Crystal & Space group & System & Method & Remark & Result & lab value \\
\hline
tetragonal SrCuO$_{2}$ & - & [110] axis strained by +3.6%, remaining dimensions unchanged & r2SCAN & - & λ 0.192; electronic mean free path ℓ at 300 K 13.31 nm & - \\
tetragonal Mn$_{3}$Co$_{4}$Sn & I4/mmm, #139 & - & HSE06 & doubtful & E$_{form}$ -0.14 eV per atom & - \\
ScLaN2 & Cmmm, #65 & - & PBEsol & - & E$_{form}$ -1.48 eV per atom & - \\
hexagonal FeGe & - & [1-100] axis strained by -3.6%, remaining dimensions unchanged & r2SCAN+rVV10 & - & D(E) averaged from about 0.2 eV below to about 0.2 eV above E$_{F}$ 0.560 states/eV per atom; spin polarization P close to the Fermi level -2.12 %; largest on-site spin moment 2.263 μB; strain-induced change in total energy 16.63 meV/atom; uniaxial stress (+ tensile, − compressive) -10.35 GPa & unstrained FeGe (hexagonal, P6/mmm): ordered moment 1.67 μB (for Fe, 4.2 K) \\
MgLaCd2 & R-3m & on the lattice of MgLaAg2 & LDA & - & D(E) averaged from about 0.2 eV below to about 0.2 eV above E$_{F}$ 0.562 states/eV per atom; avg. Fermi velocity v$_{F}$ 5.153 10⁵ m/s & - \\
tetragonal Ni$_{3}$ZnAl$_{2}$ & P4/mmm, #123 & - & HISS & - & calculated VBM–CBM gap 0.00 eV & - \\
orthorhombic CuNi$_{3}$ & Fmmm, #69 & - & MS0 & - & net spin moment 0.52 μB/atom & - \\
monoclinic ZnCrO$_{4}$ & P2/c, #13 & - & r2SCAN & without LO-TO splitting & maximum zone-center phonon frequency (no LO-TO splitting) 874 cm^-1 & - \\
MgZn2Se3 & P-4m2 & - & r2SCAN & - & volume per atom 23.9 Å³/atom & - \\
trigonal Cd$_{2}$Hg$_{4}$STe$_{5}$ & P3m1, #156 & [1-100] axis strained by +1.5%, remaining dimensions unchanged & PBEsol & - & strain-induced change in total energy 1.382 meV/atom; uniaxial stress (+ tensile, − compressive) 0.920 GPa & - \\
hexagonal Ti$_{6}$AgGe & P-6m2, #187 & at the lattice parameters of Ti$_{6}$AgSn & r2SCAN & doubtful: the average over energy may be far from the value at the Fermi level itself, and can even change the other way & D(E) averaged from about 0.2 eV below to about 0.2 eV above E$_{F}$ 1.114 states/eV per atom & - \\
cubic Y$_{3}$PbC & Pm-3m, #221 & - & PBEsol & - & lattice parameter a 4.856 angstrom; volumetric mass density 7.045 g/cm^3; average nearest-neighbor distance 2.629 angstrom & - \\